Simulation summary

Q: What does RPBE at r2SCAN's lattice give for a S-for-As substitution complexed with interstitial H ($\mathrm{S_{As}}$–$\mathrm{H_{i}}$) in GaAs (charge 0, C3v symmetry)?
A: The bond length H-Ga (at the defect, 64-site cell, one k-point) is 1.632 Å and the mean distance from S to 3 Ga neighbours (for the defect's S, 64-site cell, one k-point) is 2.390 Å.